With DFT (PBEsol), we obtain for Ir2NiCu2Al5 (space group Amm2) a V/N of 12.9 Å^3/atom.